optB88-vdW run on hcp rhodium metal, (10-11) facet, film 4.2 angstroms in thickness finished: WF = 4.95 eV; vs experiment: Rh (Fm-3m): work function 4.7 eV
r2SCAN run on TaW3Mo (Fmm2), (010) surface, 4.5 Å film finished: WF = 4.66 eV
PBEsol run on L12 Fe3Ga (Pm-3m), (111) surface, 4.2 Å film finished: WF = 4.90 eV
PBEsol run on Ti (titanium), thin (10-10)-oriented layer, ca. 10 Å thick, outermost titanium exchanged for tantalum finished: WF = 4.87 eV
r2SCAN+rVV10 run on NiFe2CrTi4 (R3m, rhombohedral), (11-20) facet, film 6.3 angstroms in thickness (remark: doubtful) finished: WF = 4.55 eV
LDA run on PtAu (R-3m), (10-10) surface, 6.5 Å film finished: WF = 5.92 eV
PBE run on delta-SnAu, (10-10) facet, film 18.8 angstroms in thickness finished: WF = 4.24 eV
PW91 run on MoW2Si6 (C222, orthorhombic), (001) facet, film 13.2 angstroms in thickness finished: WF = 4.27 eV
r2SCAN run on CuAl2, thin (100)-oriented layer, approximately 9 Å thick finished: WF = 4.14 eV
PBE run on Ru2WZr3Si3 (Amm2, orthorhombic), (010) facet, film 5.9 angstroms in thickness finished: WF = 4.00 eV
PBEsol run on TaNbC2 (P4/mmm), (110) surface, 6.7 Å film finished: WF = 3.56 eV
LDA run on ordered Hf0.5Zr0.5C (P4/mmm, tetragonal), (110) facet, film 6.9 angstroms in thickness finished: WF = 4.12 eV
PBE run on NiFe5 (Cmmm, orthorhombic), (010) facet, film 6.0 angstroms in thickness finished: WF = 4.70 eV
r2SCAN run on CrMo3N4 (P-6m2, hexagonal), (11-20) facet, film 7.0 angstroms in thickness (remark: doubtful) finished: WF = 4.27 eV
PBE run on fluorite-type cobalt disilicide, (111) facet, film 18.4 angstroms in thickness finished: WF = 5.09 eV; vs experiment: CoSi2 (Fm-3m): work function 4.4 eV
PBEsol run on IrPd2 (Cmmm), (010) surface, 17.4 Å film finished: WF = 5.47 eV
HSE06 run on SnSe, (110) film, about 11 Å thick, with S for the outermost Se (remark: doubtful: the k-mesh, or the interpolation on it, may be too coarse) finished: WF = 4.03 eV
PBEsol run on FeCoO2 (P4/mmm), (110) surface, 4.2 Å film (remark: not the ground state) finished: WF = 4.26 eV
PBE run on PdRuSi2 (P21, monoclinic), (001) facet, film 14.2 angstroms in thickness finished: WF = 4.73 eV
r2SCAN+rVV10 run on ReMoS4 (Pm, monoclinic), two-dimensional crystal, 1 layer thick finished: WF = 4.64 eV
PBE run on α-thallium metal, (0001) facet, film 13.9 angstroms in thickness finished: WF = 3.49 eV; vs experiment: Tl (P63/mmc): work function 3.8 eV (photoelectric)
LDA run on orthorhombic nickel germanide, (010) facet, film 5.2 angstroms in thickness finished: WF = 4.49 eV
LDA run on ZrTiSe3Te (Pm), sheet, 3 layers (remark: doubtful) finished: WF = 5.32 eV
PBEsol run on InPd (Pm-3m, cubic), (110) facet, film 9.2 angstroms in thickness finished: WF = 4.57 eV